{"compound": "K3B5O10H2", "space_group": "Fdd2", "method": "r2SCANh", "high-frequency dielectric constant": 2.21, "minimum optical phonon frequency at q = 0 [cm-1]": 41, "highest Γ-point phonon frequency including LO–TO splitting [cm-1]": 2210}
{"compound": "ZrCuSiAs-type ZnLaAsO", "method": "r²SCAN", "mass density [g/cm³]": 6.44, "decomposition energy (negative if stable) [meV per atom]": -132, "cohesive energy [eV atom⁻¹]": 4.86}
{"compound": "IrU2C2", "space_group": "I4/mmm", "method": "r²SCAN", "modulus of rigidity (G) [GPa]": 60, "modulus of elasticity in tension [GPa]": 163}
{"compound": "lead bismuth niobate (PbBi2Nb2O9)", "space_group": "Cmc21", "method": "r²SCAN", "mass density [g/cm³]": 8.04, "decomposition energy (negative if stable) [meV per atom]": 0, "cohesive energy [eV atom⁻¹]": 5.43}
{"compound": "Cd2BaP2", "space_group": "P-3m1", "method": "r2SCAN with independent particles and HSE06's gap, at long wavelengths", "independent-particle birefringence Δn in the long-wavelength limit": 0.075, "index of refraction n(λ → ∞) at the independent-particle level": 3.14}
{"compound": "SmSbO4", "space_group": "P21/c", "method": "r2SCANh, of the electrons alone, at long wavelengths", "birefringence Δn": 0.055, "refractive index (RI)": 1.976}
{"compound": "InCuSiS4", "space_group": "I-4", "method": "AMSET without the carriers' screening of phonons (r2SCAN's bands fitted to HSE06's, with spin-orbit coupling)", "hole mobility at 600 K (AMSET) [cm2/V·s]": 3, "maximum p-type power factor at 600 K from AMSET [μW/(cm K²)]": 9.1, "S (AMSET, p = 10¹⁹ cm⁻³, T = 600 K) [μV K⁻¹]": 551, "p-type zT_max at 600 K for an assumed κ_lat": 0.45, "AMSET hole mobility along the second-best axis at 600 K [cm2/V·s]": 3, "inverse hole lifetime due to polar phonons in the impurity-free crystal at 600 K [per ps]": 275.7}
{"compound": "β-Al2TiO5", "space_group": "Cmcm", "method": "HSE", "HSE06 maximum zone-center phonon frequency without the non-analytical term correction [cm-1]": 907, "IR intensity of the strongest mode (HSE06) [km/mol per formula unit]": 2312, "total IR intensity per unit volume (HSE06) [km/mol per Å³]": 107.53, "strongest IR line intensity normalized to the sum of all IR intensities, calculated with HSE06 [%]": 27, "position of the strongest IR peak (HSE06) [cm-1]": 575}
{"compound": "MnLiRbTe2", "space_group": "I-4m2", "method": "r2SCAN+rVV10", "maximum local magnetic moment [Bohr magnetons]": 4.31, "volume magnetization μ_0M [T]": 0.00, "energy change from FM to the most stable non-FM ordering [meV per magnetic atom]": -85}
{"compound": "NiThY2", "space_group": "Pnma", "method": "r²SCAN", "maximum local magnetic moment [Bohr magnetons]": 0.09, "volume magnetization μ_0M [T]": 0.09, "absolute DOS spin polarization at E_F [%]": 15}
{"compound": "Mg6GeO8", "space_group": "Fm-3m", "method": "HSE06+D3", "E_form [eV atom⁻¹]": -2.74}
{"compound": "spinel zinc gallate", "space_group": "Fd-3m", "method": "r²SCAN", "mean linear thermal expansion coefficient at 300 K within the full quasi-harmonic approximation (r2SCAN) [ppm/°C]": 6.9, "r²SCAN fraction of the positive part of CTE(300 K) compensated by modes with γ_i < 0 [%]": 0.00}
{"compound": "K5Sb2P2", "space_group": "C2/m", "method": "r²SCAN", "magnetic moment [μ_B/atom]": 0.00}
{"compound": "AlNaS2", "space_group": "I-42d", "method": "HSE06+D3", "calculated min. direct gap [eV]": 4.90, "mass density [g/cm³]": 2.22, "decomposition energy (negative if stable) [meV per atom]": 37}
{"compound": "SnCdAg2Te4", "space_group": "I-42m", "method": "HSE", "volume [Å^3/atom]": 34.1}
{"compound": "Fe4Mn", "space_group": "Fmmm", "method": "r2SCAN+DMFT at 600 K with a fixed double counting, paramagnetic, with an assumed rate for phonons", "DMFT-calculated specific electrical resistance at 600 K [μΩ-cm]": 73, "S(600 K) from paramagnetic DMFT [μV K⁻¹]": 0.0}